Computed values

Formula & Space group & Method & Remark & Formation energy [eV per atom] \\
\hline
Mg2FeF6 & Fm-3m & r2SCAN meta-GGA & - & -2.47 \\
Al3In & Pm-3m & r2SCAN meta-GGA & doubtful: it includes the strain energy of another functional's geometry & 0.17 \\